Computed values

Va_Ta⁰ in As1 Fe1 Ta1 [#62] (24-atom cell, from the pure elements) was studied in MACE-MPA-0 (machine-learned potential), where its E_f equals 0.86 eV.